{"compound": "WN (tungsten mononitride)", "space_group": "Pm-3m", "system": "Sb_W center", "method": "DFT (r2SCAN)", "remark": "not checked against measurements", "solution energy of Sb relative to bulk Sb and bulk W [eV]": 5.16}
{"compound": "TiN (titanium mononitride)", "space_group": "Fm-3m", "system": "Re_Ti center, rich limits set by the pure elements or spontaneous vacancies, ignoring other compounds", "method": "RPBE on r²SCAN geometries", "remark": "not checked against measurements", "solution energy of Re under Ti-rich conditions, relative to bulk Re [eV]": 3.54, "solution energy of Re under N-rich conditions, relative to bulk Re [eV]": 1.77}
{"compound": "MoP (molybdenum phosphide)", "space_group": "P-6m2", "system": "Mg_Mo center, rich limits set by the pure elements or spontaneous vacancies, ignoring other compounds", "method": "optB86b-vdW on r²SCAN geometries", "remark": "not checked against measurements", "solution energy of Mg under Mo-rich conditions, relative to bulk Mg [eV]": 1.55, "solution energy of Mg under P-rich conditions, relative to bulk Mg [eV]": 0.18}
{"compound": "Ti2CN", "space_group": "I41/amd", "system": "Ge_C center, an ordered alloy", "method": "DFT (r2SCAN)", "remark": "not checked against measurements", "defect formation energy of dissolved Ge, carbon chemical potential from diamond, Ge from its bulk [eV]": 4.99}
{"compound": "Nb2N (diniobium nitride)", "space_group": "P-31m", "system": "Ga_N center, the lowest of the inequivalent sites, rich limits set by the pure elements or spontaneous vacancies, ignoring other compounds", "method": "DFT (r2SCAN)", "remark": "not checked against measurements", "solution energy of Ga under Nb-rich conditions, relative to bulk Ga [eV]": 2.69, "solution energy of Ga under N-rich conditions, relative to bulk Ga [eV]": 5.85}
{"compound": "RhSi", "space_group": "Pnma", "system": "Br trapped at a vacancy of Si, Br next to 6 Rh and 4 Si, including the vacancy's formation, Br taken from Br2 gas, removed Si referred to the pure element", "method": "PBEsol on rescaled r²SCAN geometries", "remark": "not checked against measurements", "solution energy without ZPE correction [eV]": 3.37, "E_sol incl. r2SCAN ZPE [eV]": 3.40}
{"compound": "Ti2AlC", "space_group": "P63/mmc", "system": "V_C–Cl complex, Cl next to 6 Ti, including the vacancy's formation, Cl taken from HCl with release of H2, removed C referred to the pure element", "method": "PBEsol on rescaled r²SCAN geometries", "remark": "not checked against measurements", "solution energy without ZPE correction [eV]": 2.13, "E_sol incl. r2SCAN ZPE [eV]": 2.16}
{"compound": "MoC (molybdenum monocarbide)", "space_group": "P-6m2", "system": "In_C center, rich limits set by the pure elements or spontaneous vacancies, ignoring other compounds", "method": "PBEsol on r²SCAN geometries", "remark": "not checked against measurements", "solution energy of In under Mo-rich conditions, relative to bulk In [eV]": 8.76, "solution energy of In under C-rich conditions, relative to bulk In [eV]": 9.21}
{"compound": "TiAlN2", "space_group": "I41/amd", "system": "B_i center, most stable site, B next to 3 N and 1 Al, B taken from α-rhombohedral B", "method": "RPBE on rescaled r²SCAN geometries", "remark": "not checked against measurements", "solution energy without ZPE correction [eV]": 5.08}
{"compound": "Ru2Al3", "space_group": "I4/mmm", "system": "Na_Al center, the lowest of the inequivalent sites", "method": "optB86b-vdW on r²SCAN geometries", "remark": "not checked against measurements", "solution energy of Na relative to bulk Na and bulk Al [eV]": 3.43}
{"compound": "Ta5N6", "space_group": "P63/mcm", "system": "Sn_Ta center, the lowest of the inequivalent sites", "method": "PBEsol on r²SCAN geometries", "remark": "not checked against measurements", "solution energy of Sn relative to bulk Sn and bulk Ta [eV]": 4.54}
{"compound": "HfC (hafnium monocarbide)", "space_group": "Fm-3m", "system": "Fe_C center", "method": "PBEsol on r²SCAN geometries", "remark": "not checked against measurements", "defect formation energy of dissolved Fe, carbon chemical potential from diamond, Fe from its bulk [eV]": 5.83}
{"compound": "Nb4N3", "space_group": "I4/mmm", "system": "Os_Nb center, the lowest of the inequivalent sites", "method": "PBEsol on r²SCAN geometries", "remark": "not checked against measurements", "solution energy of Os relative to bulk Os and bulk Nb [eV]": 2.93}
{"compound": "GeS2 (amorphous)", "system": "one Cl2 molecule, at one cell's lowest site, centred 2.84 Å from the nearest atom of the undisturbed glass, closest contact Cl to S 2.61 Å", "method": "r²SCAN on r²SCAN+rVV10 geometries", "remark": "not checked against measurements; a learned potential made the glass; for the intact gas, which may also react with the glass", "solution energy (relative to the free gas, negative if bound) [eV]": -0.03}
{"compound": "TiSi (titanium monosilicide)", "space_group": "Pnma", "system": "Pt_Ti center, rich limits set by the pure elements or spontaneous vacancies, ignoring other compounds", "method": "optB86b-vdW on r²SCAN geometries", "remark": "not checked against measurements", "solution energy of Pt under Ti-rich conditions, relative to bulk Pt [eV]": 1.90, "solution energy of Pt under Si-rich conditions, relative to bulk Pt [eV]": 0.35}
{"compound": "TiC", "space_group": "Fm-3m", "system": "interstitial Ar, most stable site, Ar taken from Ar gas", "method": "r²SCAN+rVV10 on rescaled r²SCAN geometries", "remark": "not checked against measurements; the lowest interstitial has a host atom off its site, which may take a high barrier to reach", "solution energy without ZPE correction [eV]": 9.32, "E_sol incl. r2SCAN ZPE [eV]": 9.38}
{"compound": "TaN (tantalum mononitride)", "space_group": "P-6m2", "system": "In_Ta center, rich limits set by the pure elements or spontaneous vacancies, ignoring other compounds", "method": "RPBE on r²SCAN geometries", "remark": "not checked against measurements", "solution energy of In under Ta-rich conditions, relative to bulk In [eV]": 5.08, "solution energy of In under N-rich conditions, relative to bulk In [eV]": 3.19}
{"compound": "Ti2N (dititanium nitride)", "space_group": "P42/mnm", "system": "Na_i center", "method": "PBEsol on r²SCAN geometries", "remark": "not checked against measurements", "Na defect formation energy (reference: elemental bulk Na) [eV]": 6.07}
{"compound": "Nb (niobium metal)", "space_group": "Im-3m", "system": "Zn_i center", "method": "RPBE on r²SCAN geometries", "remark": "not checked against measurements", "Zn defect formation energy (reference: elemental bulk Zn) [eV]": 3.02}
{"compound": "ZrSi2 (zirconium disilicide)", "space_group": "Cmcm", "system": "In_Zr center, rich limits set by the pure elements or spontaneous vacancies, ignoring other compounds", "method": "RPBE on r²SCAN geometries", "remark": "not checked against measurements", "solution energy of In under Zr-rich conditions, relative to bulk In [eV]": 4.76, "solution energy of In under Si-rich conditions, relative to bulk In [eV]": 3.10}
{"compound": "HfB2", "space_group": "P6/mmm", "system": "interstitial C, most stable site, C next to 2 B, C taken from diamond", "method": "RPBE on rescaled r²SCAN geometries", "remark": "not checked against measurements", "solution energy without ZPE correction [eV]": 5.02}
{"compound": "TaC (tantalum monocarbide)", "space_group": "Fm-3m", "system": "V_Ta–Br complex, Br next to 5 Ta and 9 C, host C displaced off the lattice sites, including the vacancy's formation, Br taken from Br2 gas, removed Ta referred to the pure element", "method": "r²SCAN+rVV10 on rescaled r²SCAN geometries", "remark": "not checked against measurements", "solution energy without ZPE correction [eV]": 8.86, "E_sol incl. r2SCAN ZPE [eV]": 8.89}
{"compound": "TiSi2 (titanium disilicide)", "space_group": "Cmcm", "system": "W_Si center, the lowest of the inequivalent sites, rich limits set by the pure elements or spontaneous vacancies, ignoring other compounds", "method": "optB86b-vdW on r²SCAN geometries", "remark": "not checked against measurements", "solution energy of W under Ti-rich conditions, relative to bulk W [eV]": 0.95, "solution energy of W under Si-rich conditions, relative to bulk W [eV]": 1.80}
{"compound": "amorphous Si40O70 (SiOₓ, x = 1.75)", "system": "one NH3 molecule, at one cell's lowest site, centred 2.69 Å from the nearest atom of the undisturbed glass, closest contact N to Si 2.46 Å", "method": "rev-vdW-DF2 on r²SCAN+rVV10 geometries", "remark": "not checked against measurements; the glass is a bond-switching model", "solution energy (relative to the free gas, negative if bound) [eV]": -0.67}
{"compound": "TiAl3 (titanium trialuminide)", "space_group": "I4/mmm", "system": "V_Ti–P complex, P next to 3 Ti and 9 Al, one Al atom moved from its own site to a site of Ti, including the vacancy's formation, P taken from P2 gas, removed Ti referred to the pure element", "method": "RPBE on rescaled r²SCAN geometries", "remark": "not checked against measurements", "solution energy without ZPE correction [eV]": 1.08, "E_sol incl. r2SCAN ZPE [eV]": 1.10}
{"compound": "an extra Rh atom in amorphous CaMgSi2O6", "system": "charge +2, Fermi level at mid-gap, mean over cells' lowest sites", "method": "DD-PBE0 on r²SCAN geometries", "remark": "not checked against measurements; a learned potential made the glass", "E_sol vs. isolated Rh atom [eV]": -2.60}
{"compound": "an extra Mo atom in amorphous Ge2As3Se5", "system": "charge +2, Fermi level at mid-gap, mean over cells' lowest sites", "method": "DD-PBE0 on r²SCAN geometries", "remark": "not checked against measurements; a learned potential made the glass; the guest binds to a flaw of the glass in some cells", "E_sol vs. isolated Mo atom [eV]": -4.28}
{"compound": "NbB2 (niobium diboride)", "space_group": "P6/mmm", "system": "Cl_i center, most stable site, Cl taken from HCl with release of H2", "method": "PBEsol on rescaled r²SCAN geometries", "remark": "not checked against measurements; the real crystal is probably full of vacancies, unlike this ideal one; the small cell strains the interstitial, raising its energy", "solution energy without ZPE correction [eV]": 11.98, "E_sol incl. r2SCAN ZPE [eV]": 12.02}
{"compound": "Ti5Si3 (pentatitanium trisilicide)", "space_group": "P63/mcm", "system": "Sb_Ti center, the lowest of the inequivalent sites, rich limits set by the pure elements or spontaneous vacancies, ignoring other compounds", "method": "optB86b-vdW on r²SCAN geometries", "remark": "not checked against measurements", "solution energy of Sb under Ti-rich conditions, relative to bulk Sb [eV]": 2.63, "solution energy of Sb under Si-rich conditions, relative to bulk Sb [eV]": 1.39}
{"compound": "NbAl3 (niobium trialuminide)", "space_group": "I4/mmm", "system": "Mn_Al center, the lowest of the inequivalent sites", "method": "RPBE on r²SCAN geometries", "remark": "not checked against measurements", "solution energy of Mn relative to bulk Mn and bulk Al [eV]": 0.83}
{"compound": "Ti (titanium)", "space_group": "P63/mmc", "system": "S_i center, most stable site, S next to 6 Ti, S taken from S2 gas", "method": "DFT (r2SCAN)", "remark": "not checked against measurements", "solution energy without ZPE correction [eV]": -2.67, "ZPE-corrected solution energy [eV]": -2.62}
{"compound": "RuAl", "space_group": "Pm-3m", "system": "In on Al's site, rich limits set by the pure elements or spontaneous vacancies, ignoring other compounds", "method": "PBEsol on r²SCAN geometries", "remark": "not checked against measurements", "solution energy of In under Ru-rich conditions, relative to bulk In [eV]": 0.71, "solution energy of In under Al-rich conditions, relative to bulk In [eV]": 1.97}